Simulation summary

According to HSE06 on r2SCAN geometries, GeTe (R3m, No. 160) (polar rhombohedral structure, in shear on (01-1-1) along [10-11], other stresses relaxed) (remark: the same calculation in r2SCAN missed its lab check; the functionals may not fail in the same way) has a τ$_{ideal}$ (est. at r2SCAN γ$_{peak}$) of 1.04 GPa.

At the DD-r2SCAN level, the (Hf$_{\mathrm{Al}}$ + Vac$_{\mathrm{Al}}$) complex in theta-Al$_2$O$_3$ (in its lowest form at each charge) (remark: its two charges lie on unlike sites or axes; not checked against measurements) shows a (-1/-2) double acceptor level above the valence band of 3.27 eV, a pressure dependence of the (-1/-2) level above E$_V$, d(E$_T$ − E$_V$)/dP of -19 meV/GPa and a pressure coefficient of the energy separation from the (-1/-2) level up to the CBM of 64 meV/GPa.